With transition-state theory with Eckart tunneling on r2SCAN-D4//ωB97X-D3(BJ), we obtain for the gas-phase reaction SiCl3(CH2CH2CH3) + Si(OCH3)(OSiH3)3 → SiCl2(OCH3)(CH2CH2CH3) + SiCl(OSiH3)3 (second reactant: a molecular model of a methoxy group; surface modeled: silica) (remark: not checked against measurements; part of the path wasn't followed, so the barrier may be higher) a log₁₀ of the rate coefficient in cm³ molecule⁻¹ s⁻¹ at 100 °C in the high-pressure limit of -33.5, a log₁₀ of the rate coefficient in cm³ molecule⁻¹ s⁻¹ at 200 °C in the high-pressure limit of -30.3, a log₁₀ of the rate coefficient in cm³ molecule⁻¹ s⁻¹ at 300 °C in the high-pressure limit of -28.1 and a log₁₀ of the rate coefficient in cm³ molecule⁻¹ s⁻¹ at 400 °C in the high-pressure limit of -26.5.
Calculations on the vapor-phase abstraction reaction of SiH2Cl2 with hydrogen atoms producing SiHCl2 and H2 with transition-state theory with Eckart tunneling on PW6B95-D3(BJ)//ωB97X-D3(BJ) yield a log₁₀ of the rate coefficient in cm³ molecule⁻¹ s⁻¹ at 100 °C in the high-pressure limit of -11.1, a log₁₀ of the rate coefficient in cm³ molecule⁻¹ s⁻¹ at 200 °C in the high-pressure limit of -10.8, a log₁₀ of the rate coefficient in cm³ molecule⁻¹ s⁻¹ at 300 °C in the high-pressure limit of -10.6 and a log₁₀ of the rate coefficient in cm³ molecule⁻¹ s⁻¹ at 400 °C in the high-pressure limit of -10.5.
Calculations on the gas-phase ligand exchange Pt(MeCp)(CH3)3 + AlH3 → PtH(CH3)3 + AlH2(MeCp) with transition-state theory with Eckart tunneling on PBE0-D3(BJ)//ωB97X-D3(BJ) (remark: not checked against measurements; the pair may be trapped as a complex) yield a log₁₀ of the rate coefficient in cm³ molecule⁻¹ s⁻¹ at 100 °C in the high-pressure limit of -17.7, a log₁₀ of the rate coefficient in cm³ molecule⁻¹ s⁻¹ at 200 °C in the high-pressure limit of -15.4, a log₁₀ of the rate coefficient in cm³ molecule⁻¹ s⁻¹ at 300 °C in the high-pressure limit of -14.5 and a log₁₀ of the rate coefficient in cm³ molecule⁻¹ s⁻¹ at 400 °C in the high-pressure limit of -14.3.
With transition-state theory with Eckart tunneling on PBE0-D3(BJ)//ωB97X-D3(BJ), we obtain for the gas-phase reaction Si(CH3)3(N(CH3)2) + SiF(OH)(OSiH3)2 → Si(CH3)3(OSiF(OSiH3)2) + HN(CH3)2 (second reactant: a molecular model of a silanol beside a fluoride; surface modeled: silica) (remark: not checked against measurements) a log₁₀ of the rate coefficient in cm³ molecule⁻¹ s⁻¹ at 100 °C in the high-pressure limit of -20.7, a log₁₀ of the rate coefficient in cm³ molecule⁻¹ s⁻¹ at 200 °C in the high-pressure limit of -20.1, a log₁₀ of the rate coefficient in cm³ molecule⁻¹ s⁻¹ at 300 °C in the high-pressure limit of -19.7 and a log₁₀ of the rate coefficient in cm³ molecule⁻¹ s⁻¹ at 400 °C in the high-pressure limit of -19.4.
With transition-state theory with Eckart tunneling on ωB97M-V//ωB97X-D3(BJ), we obtain for the gas-phase silylation Hf(CH3O)4 + Si2H6 → Hf(CH3O)3(SiH3) + SiH3OCH3 (remark: not checked against measurements) a log₁₀ of the rate coefficient in cm³ molecule⁻¹ s⁻¹ at 100 °C in the high-pressure limit of -26.6, a log₁₀ of the rate coefficient in cm³ molecule⁻¹ s⁻¹ at 200 °C in the high-pressure limit of -24.1, a log₁₀ of the rate coefficient in cm³ molecule⁻¹ s⁻¹ at 300 °C in the high-pressure limit of -22.4 and a log₁₀ of the rate coefficient in cm³ molecule⁻¹ s⁻¹ at 400 °C in the high-pressure limit of -21.1.
With transition-state theory with Eckart tunneling on ωB97M-V//ωB97X-D3(BJ), we obtain for the gas-phase ligand exchange WCl6 + AlI3 → WCl5I + AlClI2 (remark: not checked against measurements) a log₁₀ of the rate coefficient in cm³ molecule⁻¹ s⁻¹ at 100 °C in the high-pressure limit of -17.2, a log₁₀ of the rate coefficient in cm³ molecule⁻¹ s⁻¹ at 200 °C in the high-pressure limit of -16.8, a log₁₀ of the rate coefficient in cm³ molecule⁻¹ s⁻¹ at 300 °C in the high-pressure limit of -16.5 and a log₁₀ of the rate coefficient in cm³ molecule⁻¹ s⁻¹ at 400 °C in the high-pressure limit of -16.3.
With transition-state theory with Eckart tunneling on ωB97M-V//ωB97X-D3(BJ), we obtain for the gas-phase protolysis CoCp(CO)2 + HCOOH → Co(HCOO)(CO)2 + CpH (remark: this method missed its lab check on rates; needs a change of spin, so may be far slower) a base-10 logarithm of the bimolecular rate constant in cm³ molecule⁻¹ s⁻¹ for the triplet path at 100 °C in the high-pressure limit of -21.0, a base-10 logarithm of the bimolecular rate constant in cm³ molecule⁻¹ s⁻¹ for the triplet path at 200 °C in the high-pressure limit of -19.4, a base-10 logarithm of the bimolecular rate constant in cm³ molecule⁻¹ s⁻¹ for the triplet path at 300 °C in the high-pressure limit of -18.4 and a base-10 logarithm of the bimolecular rate constant in cm³ molecule⁻¹ s⁻¹ for the triplet path at 400 °C in the high-pressure limit of -17.6.
Calculations on the gas-phase reaction Si(CH3)3(OCH3) + Si(OH)3(Si(OH)3) → Si(CH3)3(Si(OH)3) + Si(OH)3(OCH3) (second reactant: a molecular model of an oxygen vacancy, which is an Si-Si bond; surface modeled: silica) with transition-state theory with Eckart tunneling on ωB97M-V//ωB97X-D3(BJ) (remark: not checked against measurements) yield a log₁₀ of the rate coefficient in cm³ molecule⁻¹ s⁻¹ at 100 °C in the high-pressure limit of -35.5, a log₁₀ of the rate coefficient in cm³ molecule⁻¹ s⁻¹ at 200 °C in the high-pressure limit of -31.7, a log₁₀ of the rate coefficient in cm³ molecule⁻¹ s⁻¹ at 300 °C in the high-pressure limit of -29.3 and a log₁₀ of the rate coefficient in cm³ molecule⁻¹ s⁻¹ at 400 °C in the high-pressure limit of -27.5.